DFT results

We ran r2SCAN meta-GGA on Rh₄IrPt₅ [P-1] (remark: metallic, and in good metals electrons carry most of the heat) and found that its bulk-to-shear modulus ratio is 2.34, its longitudinal acoustic velocity is 4.99 km/s, its shear wave velocity is 2.60 km/s, its vm is 2.91 km/s, its Debye temperature is 355 K and its κL,min is 0.95 W/(m K).
We ran r2SCAN+rVV10 shifted to the HSE06 gap on Rb₂SnSb₂Se₆ [P-3] and found that its refractive index n (λ → ∞) is 2.67, its electronic part of the relative permittivity (εel) is 7.15, its index of refraction at 589 nm is 3.04, its static electronic birefringence is 0.393, its birefringence value (Δn) at λ = 589 nm is 0.708 and its absorption threshold for vertical transitions at α = 1 μm⁻¹ is 1.69 eV.
We ran r2SCAN meta-GGA on MgInGa₁₄ [Amm2] and found that its In 5s electron count per atom (filled states) is 1.1, its normalized first moment of the occupied In 5s projected density of states about EF is -4.90 eV, its In 5p electron count per atom (filled states) is 1.8, its normalized first moment of the occupied In 5p projected density of states about EF is -4.10 eV, its Ga 4s electron count per atom (filled states) is 1.2 and its normalized first moment of the occupied Ga 4s projected density of states about EF is -5.50 eV.
When C₁₄H₁₃Cl₂NO₂S [P-1] is calculated with r2SCAN+rVV10 shifted to the HSE06 gap, the n(589 nm) at 32° from c is 1.63, the refractive index at 589 nm for light polarized at 36° to b is 1.88 and the n(589 nm) nearly ⊥ bc is 1.98.
We ran r2SCAN meta-GGA on SrCu₂O₂ [I4₁/amd] and found that its bulk modulus (K) is 75.6 GPa.
When BaCuMnSe₃ [P2₁/m] is calculated with r2SCAN meta-GGA, the saturation magnetisation μ_0M_s is 0.32 T and the spin polarization at EF is 91 %.
When SmPtAl [Pnma] is calculated with r2SCAN meta-GGA, the maximum ρλ over the transport axes is 24.9 ×10⁻¹⁶ Ω m².
We ran r2SCAN meta-GGA on Cs₂Na(CO₃)₂ [R-3m] and found that its color coordinate L* is 20, its CIE a* is 10, its yellowness (b*) is -9 and its C* (CIELAB color) is 13.
When Mg₅Ga₄Ge [P4/mmm] is calculated with r2SCAN meta-GGA, the interband ε2 at 0.5 eV is 57, the interband ε2 at 0.75 eV is 19, the interband ε2 at 1 eV is 48, the interband ε2 at 1.25 eV is 17, the interband ε2 at 1.5 eV is 8.6 and the interband ε2 at 2 eV is 4.5.
When silica [C2/m] is calculated with r2SCAN shifted to the HSE06 gap, the absorption threshold for vertical transitions at α = 1 μm⁻¹ is 9.08 eV, the computed absorption onset energy minus bandgap is 1.56 eV, the absorption threshold for vertical transitions at α = 10 μm⁻¹ is 9.54 eV, the direct-transition absorption coefficient α(589 nm) is 0.00 per μm and the η_max of an ideal 0.5 μm thick solar cell (direct transitions only) is 0.0 %.
When BaCa₃Mg₈ [R3m] is calculated with r2SCAN meta-GGA, the width of the photon-energy range with hyperbolic dispersion is 0.00 eV and the average interband ε₂ between 800 and 2500 nm is 41.
We ran r2SCAN shifted to the HSE06 gap on CdTcO₄ [C2/c] and found that its RI at 589 nm (along b) is 2.80, its n(589 nm) nearly ⊥ bc is 2.82 and its n(589 nm) at 5° from c is 3.19.
We ran r2SCAN meta-GGA on La₆PdGe₂ [P-62m] and found that its Pd-site Vzz is 5.05 ×10²¹ V/m², its Pd quadrupolar asymmetry parameter ηQ is 0.00, its absolute value of the nuclear quadrupole coupling constant of palladium is 80.6 MHz, its Pd NQR frequency ν_NQR (highest line) is 24.2 MHz, its Ge-site Vzz is 0.65 ×10²¹ V/m² and its Ge quadrupolar asymmetry parameter ηQ is 0.00.
We ran r2SCAN+rVV10 on KCdICl2 [Cmcm] and found that its mean atoms-in-molecules (AIM) basin volume for K is 21.3 Å3, its mean atoms-in-molecules (AIM) basin volume for Cd is 18.2 Å3, its mean atoms-in-molecules (AIM) basin volume for I is 45.9 Å3 and its mean atoms-in-molecules (AIM) basin volume for Cl is 33.0 Å3.
We ran r2SCAN meta-GGA on MnPdAuZn [I-4m2] and found that its absolute local spin moment on Mn including SOC is 4.14 Bohr magnetons.
We ran r2SCAN meta-GGA on LaAg₂Zn₉ [R-3m] and found that its plasma energy is 4.10 eV, its RMS Fermi velocity is 6.81 ×10⁵ m/s, its product of resistivity and mean free path is 20.9 ×10⁻¹⁶ Ω m², its plasma frequency along the direction where it is lowest is 3.65 eV, its max. plasma freq. is 4.31 eV and its ρλ product along the best axis is 19.3 ×10⁻¹⁶ Ω m².